Task: estimate the rVV10 result for Bi2Sb2SSeTe4 (Cm) (remark: doubtful: the gap is so narrow that the bands may be inverted).
Answer: electron effective mass 0.15 m_e

Q: What does DFT (LDA) give for ordered Zr0.5Ti0.5PtSi (P-4m2)?
A: The electron effective mass is 0.50 m_e.

Task: estimate the WC result for HgCd5S3Se3 (P3m1).
Answer: electron effective mass 0.06 m_e

Task: estimate the r2SCAN+rVV10 result for the tin mercury selenide SnHgSe2 (P6_3mc) (remark: doubtful).
Answer: electron effective mass 0.53 m_e

Q: What does HSE06+D3(BJ) give for Al2Cl2IBr3 (P1)?
A: The electron effective mass is 0.79 m_e.

Task: estimate the DFT-r2SCAN result for the lead zinc telluride Pb3ZnTe4 (C2/m) (remark: doubtful: the gap is so narrow that the bands may be inverted).
Answer: electron effective mass 0.18 m_e

Task: estimate the DFT-PBEsol result for Cd2Si2P3Sb (C2).
Answer: electron effective mass 0.19 m_e

Task: estimate the OFR2 result for the scandium lithium oxide ScLiO2 (R-3m).
Answer: electron effective mass 0.57 m_e

Task: estimate the PBEsol+U result for CaSb2TiO6 (R3) (remark: doubtful).
Answer: electron effective mass 1.51 m_e

Q: What does DFT (LDA) give for BaPtAs2O8 (C2/m) (remark: doubtful)?
A: The electron effective mass is 1.39 m_e.

Task: estimate the MVS result for ordered Ga0.75Al0.25Sb0.25As0.75 (Pmm2).
Answer: electron effective mass 0.18 m_e

Task: estimate the PBEsol+D3 result for the beryllium zinc sulfide BeZn3S4 (I-42m).
Answer: electron effective mass 0.21 m_e

Task: estimate the r2SCAN+D4 result for AuBiO2 (C2/m).
Answer: electron effective mass 0.32 m_e

Task: estimate the rVV10 result for xenon(II) chloride (I4/mmm) (remark: doubtful).
Answer: electron effective mass 0.69 m_e

Task: estimate the r2SCAN+D4 result for BeNa2SiSe4 (I-4).
Answer: electron effective mass 0.27 m_e

Q: What does mBJ give for Na6OTe2 (P-3m1)?
A: The electron effective mass is 0.33 m_e.

Task: estimate the vdW-DF result for ordered Cs0.5Rb1.5Te (P-4m2).
Answer: electron effective mass 0.31 m_e

Q: What does DFT (LDA) give for Pb2BO3Br (P321)?
A: The electron effective mass is 0.95 m_e.

Task: estimate the DFT-r2SCAN result for CaCuN (P42/mmc).
Answer: electron effective mass 0.17 m_e

Q: What does TPSS give for β-strontium carbodiimide (at 2 GPa)?
A: The electron effective mass is 0.59 m_e.

Q: What does DFT-r2SCAN give for the indium aluminum gallium nitride In3Al2GaN6 (C2/m) (remark: doubtful)?
A: The electron effective mass is 0.31 m_e.

Q: What does DFT-HSE06 give for BaSrAsSbO6 (Cm) (remark: doubtful)?
A: The electron effective mass is 0.33 m_e.

Task: estimate the DFT-PBEsol result for MgLu2SiO6 (R-3).
Answer: electron effective mass 0.40 m_e

Task: estimate the DFT-r2SCAN result for ordered Hf0.25Zr0.75IrAs (P-43m).
Answer: electron effective mass 0.08 m_e